With LDA on r²SCAN+rVV10 geometries, we obtain for a free-standing (001) film of 10 cation layers cut from rutile (P42/mnm) TiO2 (2×2 cell, with 4 H2O taken up on each face per 84 Å² cell) (remark: not checked against measurements; these methods wrongly put other TiO2 phases below rutile) an energy with respect to bulk rutile (P42/mnm) and gas-phase H2O at 0 K of 61.2 meV per cation.